DFT results

germanium selenide (GeSe), 2D sheet, uniaxial strain εxx = +1.2%, x ∥ shortest lattice vector by DFT-PBEsol → calculated energy band gap 0.85 eV
Mg3ScGaO6 [R3m] by DFT-PBE → calculated energy band gap 2.68 eV
Au1 In2 Sb3 [Cc, no. 9] by DFT-PBEsol → calculated energy band gap 0.00 eV
As1 S1 Sb3 Te5 [R3m, no. 160] by hybrid DFT (HSE06) → calculated energy band gap 0.48 eV